Calculated properties

Crystal  Space group  System  Method  Remark  Result  expt.
gas-phase ion-pair formation e⁻ + NHiPr → MeCH=NH⁺ + CH3⁻ + e⁻  -  parent molecule: isopropylaminyl radical  PBE0-D3(BJ)//ωB97X-D3(BJ)  not checked against measurements  thermochemical threshold at 0 K 10.15 eV  -
HexSH adsorbed on bare TiN(100)  -  molecular adsorption, coverage 0.86 nm⁻²  rev-vdW-DF2  -  shortest bond from adsorbate S to surface Ti 2.70 angstrom  -
gaseous SbH(NHMe)2⁺  -  doublet, cation of: hydridobis(methylamido)antimony  ωB97X-D3(BJ)  -  Hirshfeld charge of the antimony atom 0.59 e; partial charge (Hirshfeld) of the lone H on central Sb -0.02 e; least positive Hirshfeld charge on one methylamido ligand 0.03 e; most positive Hirshfeld charge on one methylamido ligand 0.40 e; Hirshfeld spin density on Sb 0.06; net Hirshfeld spin population at the lone H ligand of the central Sb 0.03  -
exchange reaction CuCl(g) + AlI3(g) → CuI(g) + AlClI2(g)  -  -  PW6B95-D3(BJ)//ωB97X-D3(BJ)  not checked against measurements  H(products) − H(reactants) at 298 K -53.2 kJ/mol  -
wurtzite CdSe  P63mc  Na on Cd's site  r2SCAN+rVV10 with HSE06 band edges + a hydrogenic model with r2SCAN's band mass  spin-orbit coupling matters here, and is left out; this method missed its lab check  acceptor ionization energy (-/0) 0.10 eV; (-/0) charge transition level below the CBM 1.49 eV  CdSe (P63mc): defect level above the valence band = 0.109 eV (for Na, acceptor)
dissociation of IrF3(OH) into IrF2(OH) and F in the gas phase  -  -  B2GP-PLYP-D3(BJ)//ωB97X-D3(BJ)  not checked against measurements  bond dissociation energy D_0 3.69 eV  -
an O vacancy near the interface of Al2O3 on 4H-SiC(0001)  -  5.9 Å into the amorphous Al2O3 from interface 1, the Si face, (0001), of 4H-SiC against Al2O3, at a site bonded to 3 Al  HSE06 hybrid DFT  one site in one model; shallow levels aren't counted; includes a wider rearrangement of the stack; a lower structure may be missing  thermodynamically stable charge state with EF at the 4H-SiC valence band maximum 2 e; stable defect charge in the n-type limit (EF = E_CBM) of 4H-SiC 0.00 e  -
a 5-atom Al cluster on bare β-Mo2N(001)  -  unreacted with the surface  r2SCAN+rVV10  this method missed its lab check; the slab's magnetism may be an artefact  energy of the heaped or upright form less the flat-lying form 1.00 eV  -
diamond cubic Si  -  niobium at a substitutional site, total spin moment of 1 μB in the 0 charge state and 2 μB in the -1 charge state  r2SCAN meta-GGA  -  generalized coordinate change ΔQ, charge states 0/-1 0.61 amu^½ Å; largest atom displacement on changing charge state, 0/-1 0.02 angstrom  -
amorphous phase of GeS2  -  reaction Ge-S + HF → Ge-F + H-S of one molecule with one Ge-S bond, transition structure for scission of a representative 2.27 Å bond in a 82° Ge–S–Ge bridge, target Ge bound to 4 S, departing S to 2 Ge  r2SCAN+rVV10  a learned potential made the glass  Bader charge on the attacked Ge atom 1.33 e; Bader charge on the leaving S atom -0.82 e; Bader effective charge of the F atom originating from the molecule -0.80 e; Bader charge of the transferred hydrogen 0.67 e  -
SiH4/a-Al2O3 with 7.2 surface OH groups per nm²  -  molecular adsorption, coverage 0.90 nm⁻²  r2SCAN+rVV10  one small patch, and a learned potential made the glass; the surface is metastable, as it has a lower form; a bond of the surface opens  q_ads (Bader, net) 0.00 e; change in vacuum level on adsorption 0.02 eV  -
bare (111) face of copper  -  reaction HfCp(NMe2)3 → C11H22HfN3* + H* (by C-H scission; HfCp(NMe2)3 = (cyclopentadienyl)tris(dimethylamido)hafnium) at a full inhibitor layer of butylphosphonic acid (bound by BuPO3H2 → PC4H10O3* + ½ H2; 5.4 per nm²), less one molecule per cell,, at a gas pressure of 10 Pa, in a 1.48 nm² simulation cell  transition-state theory on optB88-vdW//r2SCAN+rVV10  not checked against measurements; a surface atom is drawn up, over an unknown barrier; from a constrained structure, not a true saddle; the final products' energy is unknown; the inhibitors move aside, over an unknown barrier; the reference layer relaxed to a lower form; with estimated vibrations  log10(r_net / s⁻¹) per site at 150 °C, competing reactions neglected -24.5; log10(r_net / s⁻¹) per site at 250 °C, competing reactions neglected -20.4; log10(r_net / s⁻¹) per site at 350 °C, competing reactions neglected -17.5  -
periclase (MgO)  -  oxygen-site bromine, net charge +1 per defect, number density 1 x 10^20/cm^3, scattering by free charge carriers excluded  r2SCAN + T-matrix and Boltzmann transport  this method missed its lab check on dopants that give free carriers; the defect's scattering is probably a little low  mean defect scattering rate of 2 THz phonons 0.67 ns⁻¹; mean defect scattering rate of 3 THz phonons 3.9 ns⁻¹; mean defect scattering rate of 4 THz phonons 20 ns⁻¹; mean defect scattering rate of 6 THz phonons 120 ns⁻¹; mean defect scattering rate of 8 THz phonons 200 ns⁻¹; mean defect scattering rate of 12 THz phonons 240 ns⁻¹  -
t-Hf0.25Zr0.75O2:Sc (P42/nmc) with 6.25% Sc on the cation sublattice and 1.56% charge-compensating V_O on the O sublattice  -  zero pressure, one Zr23Hf7Sc2O63 SQS  HSE06 hybrid DFT  the same calculation in r2SCAN+rVV10 missed its lab check  mean static relative permittivity at constant strain 50.1; ε_min^S (static, smallest principal value) 19.3; middle principal static relative permittivity at fixed strain 65.4; maximum principal static dielectric constant, strain-clamped 65.7  -
wurtzite GaN doped with 8.33% Lu on the cation sites  -  (0001) film, biaxial strain ε = +3%, one quasi-random cation arrangement in a Ga44Lu4N48 cell  r2SCAN+rVV10  -  cell volume normalised by the number of cation sites 24.33 Å3; unit-cell c/a ratio 1.539; ⟨u⟩ 0.3876; mean of the two in-plane normal stresses (positive in tension) 10.7 GPa  -
splitting of adsorbed H2 into 2 adsorbed hydrogen atoms on the molybdenum (110) surface carrying 1.7 cyclopentadienyl groups per square nanometer  -  surface cell area 1.75 nm²  optB88-vdW//rev-vdW-DF2  not checked against measurements  energy change of the surface reaction, each species adsorbed on its own -0.97 eV  -
cubic Dy2O3  Ia-3, cubic  dysprosium-site silicon, at the 24d position, 6 × O at ⟨d⟩ = 2.28 Å, all Δμ = 0 relative to the elements  r2SCAN with HSE06 band edges  the guest's 4f shell is frozen; not checked against measurements  formation energy for EF in the middle of the band gap 3.02 eV; preferred defect charge q with the electron chemical potential at mid-gap 1 e  -
SiIN(C(CH3)(NCH3))(CH3) adsorbed on Sc/Si-terminated ScSi(010) (axes c < a < b)  -  -  rev-vdW-DF2  the program warned about an electronic state; some starts fell apart, so it may be short-lived  total net Bader charge summed over the adsorbate atoms -1.68 e; work function change upon adsorption at one adsorbate per 1.16 nm² 0.42 eV; upper end of the adsorbate's harmonic vibrational spectrum 3001 1/cm  -
clean amorphous InGaZnO4  -  O atom (bonded to Ru) of intact adsorbed RuO4, 0.86 nm⁻² coverage  r2SCAN+rVV10  one small patch, and a learned potential made the glass  d(O–Ru) 1.67 angstrom; vertical distance above the highest heavy atom of the adsorbate-free surface 2.1 angstrom  -
Ta_Al substitutional defect at the 180° DW on (11-20) in wz-AlN  -  armchair inversion domain wall, charge state q = +2, areal defect density 1/(107 Å²), flat-wall motion  HSE06 on r2SCAN+rVV10 geometries  not checked against measurements; uncorrected for its images' field, which can attract the wall  barrier to the wall stepping through the defect in the more favourable direction 1.616 eV; harder-direction activation barrier for a domain-wall step across the defect 1.616 eV; overall energy barrier for the domain wall to pass the defect, easier direction 2.053 eV; maximum cumulative energy rise as the domain wall passes the defect, harder direction 2.053 eV  -
hydrogenated amorphous carbon with 36 atomic percent hydrogen (simulated as C96H54)  -  one CO molecule, transition structure at the limiting constriction of one cell, ring size 17 (all C), centered 1.63 Å from the closest atom of the pristine network, guest–host d_min = 2.03 Å for O···H  r2SCAN+rVV10  the glass is a bond-switching model; for the intact gas, which may also react with the glass  guest harm. vib. freq. (highest, glass fixed) 2050 1/cm; ω_harm of the guest (2nd highest mode, fixed host) 350 1/cm; ω_harm of the guest (3rd highest mode, fixed host) 270 1/cm; 4th highest guest harmonic frequency in the frozen-host approximation 250 1/cm; 5th highest guest harmonic frequency in the frozen-host approximation 240 1/cm  -
amorphous-phase AlF3  -  ligand transfer F* + HCl → Cl* + HF, which hands Cl to a top Al atom (originally bonded to 5 F), 1.39 nm² surface cell  r2SCAN+rVV10  one site of one small amorphous model  zero-point energy correction to the activation barrier, relative to the adsorbed state -0.06 eV; ΔZPE‡ (separated reactants → TS) 0.01 eV; zero-point correction to the adsorption energy before reaction 0.07 eV; ZPE(separated products) − ZPE(separated reactants) 0.04 eV  -
CH3I* on Ru(0001)  -  -  detailed balance with unit sticking on RPBE//rev-vdW-DF2  the same calculation in rev-vdW-DF2 missed its lab check on binding energies  lg(k_des/s⁻¹) at T = 200 °C 10.8; lg(k_des/s⁻¹) at T = 300 °C 11.5; lg(k_des/s⁻¹) at T = 400 °C 12.0  -
amorphous HfO2 with 6.7 OH/nm²  -  inhibitor layer of benzaldehyde (bound by benzaldehyde → benzaldehyde*), 1.19 nm² supercell  rev-vdW-DF2//r2SCAN+rVV10  r2SCAN+rVV10 missed its lab check on layers' densities and losses; one more molecule would fit; one patch of a glass that a learned potential made; this layer may not form  differential adsorption reaction energy per molecule, 0 → 0.8 molecules/nm² (negative = exothermic) -1.12 eV; differential adsorption reaction energy per molecule, 0.8 → 1.7 molecules/nm² (negative = exothermic) -0.65 eV  -